Calculated properties

| crystal | space group | functional | average volume per atom [Å^3/atom] |
|---|---|---|---|
| ScAl3 | R-3m | r²SCAN | 17.1 |
| cubic Mg3NiO4 | Pm-3m | r2SCAN+U+rVV10 | 9.2 |